When zinc zirconate (R3c) is calculated with rigid-ion Morse (force field), the G_H is 98.86 GPa, the polycrystalline Young's modulus (Hill) is 250.7 GPa, the c11 is 308.9 GPa, the c12 is 114.3 GPa, the c13 is 123.3 GPa and the c33 is 283.7 GPa.
When Au3Mg (I4/mmm) (+2% uniaxial strain along [001]) is calculated with hybrid DFT (HSE06), the electronic density of states near the Fermi level (within about 0.2 eV) is 0.249 states/eV per atom, the average Fermi velocity is 13.69 10⁵ m/s, the elastic strain energy is 1.116 meV per atom and the uniaxial stress (tension positive) is 1.093 GPa.
We ran DFT (PBEsol) on HfCuSi (Pnma) and found that its volume per atom is 14.8 Å^3/atom.
When Ti2CoPd2Si4 (P-3m1) (on the lattice of Ti2CoNi2Si4) is calculated with DFT (LDA), the electronic density of states near the Fermi level (within about 0.2 eV) is 0.520 states/eV per atom.
We ran hybrid DFT (HSE06) on HfTi2N2 (Immm) and found that its θ_D from elastic constants is 613.2 K.
When zirconium dialuminide (P6_222) is calculated with DFT (PBEsol), the wavenumber of the lowest-lying optical phonon at the Brillouin zone centre (negative if imaginary) is -71.84 cm-1.
We ran DFT (r2SCAN) on TiVCr2N4 (Pmm2) (at 1.5 GPa) (remark: doubtful) and found that its electronic density of states near the Fermi level (within about 0.2 eV) is 0.273 states/eV per atom, its spin polarisation in the vicinity of the Fermi level is -77.71 % and its largest local magnetic moment (spin contribution) is 2.546 Bohr magnetons.
When NbTiMoS6 (P3m1) is calculated with rVV10, the volume per atom is 19.3 Å^3/atom.
We ran optPBE-vdW on ZrPt6Cu (P4/mmm) and found that its electronic density of states near the Fermi level (within about 0.2 eV) is 0.877 states/eV per atom.
We ran r2SCAN+SOC on V2GaGe (P6_3/mmc) and found that its formation enthalpy is 0.08 eV per atom.
When La2Hf2SiO9 (C2/m) is calculated with DFT (r2SCAN), the mass density is 7.043 g/cc, the mean nearest-neighbour distance is 1.923 Å, the a is 17.41 Å, the cell length b is 6.049 Å, the c-axis lattice parameter is 7.769 Å and the ∠(a, c) of the conventional cell is 111.5 deg.
We ran hybrid DFT (HSE06) on MgPb3S2SeTe (I4mm) and found that its theoretical minimum direct energy gap is 1.095 eV.
When PbN3Br (P21/m) is calculated with DFT (r2SCAN), the volume per atom is 18.3 Å^3/atom.
We ran DFT (PBEsol) on CaLaAuSSe2 (Cmcm) and found that its volume per atom is 23.9 Å^3/atom.
When Mo2In2C (P6_3/mmc) is calculated with PET-OMAD-S (machine-learned potential), the bulk modulus is 129 GPa.
We ran DFT (r2SCAN) on Mg2Ti2Ir2InAl (P-4m2) (+0.5% biaxial strain in the (001) plane) and found that its strong-absorption onset (α = 10 μm⁻¹) is 1.507 eV, its R(589 nm) is 58.49 %, its optical constant n at 589 nm is 5.517, its imaginary refractive index (589 nm) is 3.269, its optical constant n at 193 nm is 1.574 and its imaginary refractive index (193 nm) is 2.140.
We ran HSE06+D3(BJ) on Hf3PtS7Se (P3m1) and found that its volume per atom is 20.3 Å^3/atom.
We ran DFT (PBEsol) on Ti3Ag3Pt2 (R-3m) and found that its volume per atom is 15.8 Å^3/atom.
When Cr2OSBr2 (Pmmn) (at 1 GPa) is calculated with vdW-DF-cx, the largest local magnetic moment (spin contribution) is 3.084 Bohr magnetons.
We ran DFT (LDA) on RbZn4As3 (P4/mmm) (+1% biaxial strain in the (001) plane) (remark: without LO-TO splitting) and found that its maximum zone-center phonon frequency (no LO-TO splitting) is 229 cm-1.
When Mg2Ge5ZnO8 (P4mm) (at 1.5 GPa) is calculated with B3LYP, the theoretical band gap E_g is 1.81 eV.
We ran DFT (PBEsol) on CrCuPd6 (P4/mmm) (remark: not the ground state) and found that its theoretical band gap E_g is 0.00 eV.
When SrScS2 (R-3m) is calculated with DFT (PBEsol) (remark: without LO-TO splitting), the maximum zone-center phonon frequency (no LO-TO splitting) is 300 cm-1.
When FeRh4ZnCd2 (P4/mmm) is calculated with HSE12 (remark: not the ground state), the magnetization M is 0.67 Bohr magnetons per atom.
When Ru2NiAl3 (P4/mmm) (-0.8% uniaxial strain along [001]) is calculated with MS-B86bl, the volume per atom is 12.9 Å^3/atom.
We ran DFT (PBEsol) on SrIrIn2 (Cmcm) and found that its R(589 nm) is 49.45 %, its optical constant n at 589 nm is 2.687, its imaginary refractive index (589 nm) is 2.769, its optical constant n at 193 nm is 1.234 and its imaginary refractive index (193 nm) is 1.821.
We ran DFT (r2SCAN) on In2Ga5P7 (R3m) and found that its theoretical minimum direct energy gap is 1.270 eV.
When Ge2Si7C (Imm2) (+4.5% shear strain between [010] and [100]) is calculated with MACE-MPA-0 (machine-learned potential), the elastic strain energy is 3.341 meV per atom and the shear stress τ is 1.274 GPa.
When alpha-nitrogen (Pa-3) (started as P213) is calculated with HSE06+D3 (remark: doubtful: two programs disagree under rev-vdW-DF2), the volume per atom is 21.3 Å^3/atom.
We ran DFT (r2SCAN) on NiRhF6 (P-31c) and found that its mass density is 5.011 g/cc, its mean nearest-neighbour distance is 1.937 Å, its a is 4.817 Å, its c-axis lattice parameter is 9.088 Å and its ⟨d_NN⟩ (Ni site, 6-fold coordination) is 1.970 Å.
When Cd2Sn2PSb3 (C2) is calculated with DFT (LDA), the theoretical band gap E_g is 0.00 eV.
We ran DFT (PBEsol) on HfZrIr2Co2In2 (P-4m2) and found that its electronic density of states near the Fermi level (within about 0.2 eV) is 0.370 states/eV per atom, its spin polarisation in the vicinity of the Fermi level is 68.52 %, its G_H is 71.48 GPa, its polycrystalline Young's modulus (Hill) is 190.5 GPa, its c11 is 303.9 GPa and its c12 is 106.0 GPa.